Simulation summary

compound & case & functional & remark & result \\
\hline
gaseous TaCl4(OEt) & name: tetrachloro(ethoxo)tantalum & ωB97M-V//ωB97X-D3(BJ) & - & Ta 5d contribution to the orbital occupied by the extra electron at the optimized anion geometry 69 %; Cl 3p contribution to the orbital occupied by the extra electron at the optimized anion geometry 24 %; weight of the relaxed anion's excess-electron orbital outside the span of the occupied free-atom shells 7 %; root-mean-square orbital radius r_rms of the excess electron (relaxed anion) 1.7 Å \\
gaseous Ta(tBu)F4 & name: (tert-butyl)tetrafluorotantalum & ωB97M-V//ωB97X-D3(BJ) & - & Ta 5d contribution to the orbital occupied by the extra electron at the optimized anion geometry 68 %; F 2p contribution to the orbital occupied by the extra electron at the optimized anion geometry 11 %; Ta 6s contribution to the orbital occupied by the extra electron at the optimized anion geometry 10 %; weight of the relaxed anion's excess-electron orbital outside the span of the occupied free-atom shells 5 %; root-mean-square orbital radius r_rms of the excess electron (relaxed anion) 1.6 Å \\
gaseous TaO2H & name: hydridodioxotantalum & ωB97M-V//ωB97X-D3(BJ) & - & Ta 5d contribution to the orbital occupied by the extra electron at the optimized anion geometry 44 %; Ta 6s contribution to the orbital occupied by the extra electron at the optimized anion geometry 32 %; O 2p contribution to the orbital occupied by the extra electron at the optimized anion geometry 5 %; weight of the relaxed anion's excess-electron orbital outside the span of the occupied free-atom shells 15 %; root-mean-square orbital radius r_rms of the excess electron (relaxed anion) 1.7 Å \\
gaseous TaI3 & name: tantalum triiodide & ωB97M-V//ωB97X-D3(BJ) & - & Ta 5d contribution to the orbital occupied by the extra electron at the optimized anion geometry 81 %; I 5p contribution to the orbital occupied by the extra electron at the optimized anion geometry 15 %; root-mean-square orbital radius r_rms of the excess electron (relaxed anion) 1.7 Å \\
gaseous Ta(OH)2 & name: dihydroxotantalum & ωB97M-V//ωB97X-D3(BJ) & - & Ta 5d contribution to the orbital occupied by the extra electron at the optimized anion geometry 96 %; root-mean-square orbital radius r_rms of the excess electron (relaxed anion) 1.4 Å \\
gaseous TaF4(OtBu) & name: (tert-butoxo)tetrafluorotantalum & ωB97M-V//ωB97X-D3(BJ) & - & Ta 5d contribution to the orbital occupied by the extra electron at the optimized anion geometry 63 %; Ta 6s contribution to the orbital occupied by the extra electron at the optimized anion geometry 13 %; F 2p contribution to the orbital occupied by the extra electron at the optimized anion geometry 9 %; weight of the relaxed anion's excess-electron orbital outside the span of the occupied free-atom shells 7 %; root-mean-square orbital radius r_rms of the excess electron (relaxed anion) 1.6 Å \\
gaseous Ta(NtBu)F & name: (tert-butylimido)fluorotantalum & ωB97M-V//ωB97X-D3(BJ) & - & Ta 5d contribution to the orbital occupied by the extra electron at the optimized anion geometry 84 %; Ta 6s contribution to the orbital occupied by the extra electron at the optimized anion geometry 12 %; root-mean-square orbital radius r_rms of the excess electron (relaxed anion) 1.5 Å \\
gaseous TaO(OH)3 & name: trihydroxooxotantalum & ωB97M-V//ωB97X-D3(BJ) & the ion is at best metastable & Ta 5d contribution to the orbital occupied by the extra electron at the optimized anion geometry 49 %; Ta 6s contribution to the orbital occupied by the extra electron at the optimized anion geometry 29 %; O 2p contribution to the orbital occupied by the extra electron at the optimized anion geometry 15 %; weight of the relaxed anion's excess-electron orbital outside the span of the occupied free-atom shells 6 %; root-mean-square orbital radius r_rms of the excess electron (relaxed anion) 1.9 Å \\
gaseous Ta(GeH3)Cl4 & name: tetrachloro(germyl)tantalum & ωB97M-V//ωB97X-D3(BJ) & - & Ta 5d contribution to the orbital occupied by the extra electron at the optimized anion geometry 73 %; Cl 3p contribution to the orbital occupied by the extra electron at the optimized anion geometry 20 %; weight of the relaxed anion's excess-electron orbital outside the span of the occupied free-atom shells 6 %; root-mean-square orbital radius r_rms of the excess electron (relaxed anion) 1.7 Å \\
gaseous TaCpCl4 & name: tetrachloro(cyclopentadienyl)tantalum & ωB97M-V//ωB97X-D3(BJ) & - & Ta 5d contribution to the orbital occupied by the extra electron at the optimized anion geometry 64 %; Cl 3p contribution to the orbital occupied by the extra electron at the optimized anion geometry 20 %; C 2p contribution to the orbital occupied by the extra electron at the optimized anion geometry 9 %; weight of the relaxed anion's excess-electron orbital outside the span of the occupied free-atom shells 6 %; root-mean-square orbital radius r_rms of the excess electron (relaxed anion) 1.8 Å \\
gaseous TaF3Cl & name: chlorotrifluorotantalum & ωB97M-V//ωB97X-D3(BJ) & - & Ta 5d contribution to the orbital occupied by the extra electron at the optimized anion geometry 63 %; Ta 6s contribution to the orbital occupied by the extra electron at the optimized anion geometry 35 %; root-mean-square orbital radius r_rms of the excess electron (relaxed anion) 1.6 Å \\
gaseous TaCl3(OMe) & name: trichloro(methoxo)tantalum & ωB97M-V//ωB97X-D3(BJ) & spin-contaminated & Ta 5d contribution to the orbital occupied by the extra electron at the optimized anion geometry 71 %; Ta 6s contribution to the orbital occupied by the extra electron at the optimized anion geometry 26 %; root-mean-square orbital radius r_rms of the excess electron (relaxed anion) 1.6 Å \\